CdI2-type CoBr2
functional: r2SCAN+U+rVV10
G-modulus: 13.4 GPa
modulus of elasticity: 34.3 GPa
negative ratio of transverse to axial strain: 0.28
theoretical density: 4.90 g/cc
inverse volume compressibility: 21.7 GPa
universal anisotropy index A^U: 2.9
experiment: density = 4.9 g/cm³, bulk modulus = 24.9 GPa

monoclinic Ag2Ba3Si2 in #12
functional: DFT-r2SCAN
G-modulus: 14.6 GPa
modulus of elasticity: 38.2 GPa
negative ratio of transverse to axial strain: 0.30
theoretical density: 5.15 g/cc
inverse volume compressibility: 31.2 GPa
universal anisotropy index A^U: 0.35

cubic RhMgNaH6 in #216
functional: DFT-r2SCAN
G-modulus: 35.4 GPa
modulus of elasticity: 87.2 GPa
negative ratio of transverse to axial strain: 0.23
theoretical density: 3.31 g/cc
inverse volume compressibility: 54.2 GPa
universal anisotropy index A^U: 0.01

cubic BaPbO3 in Pm-3m
functional: DFT-r2SCAN
G-modulus: 71.5 GPa
modulus of elasticity: 179 GPa
negative ratio of transverse to axial strain: 0.25
theoretical density: 8.24 g/cc
inverse volume compressibility: 121 GPa
universal anisotropy index A^U: 0.11
experiment: density = 8.3 g/cm³ (perovskite)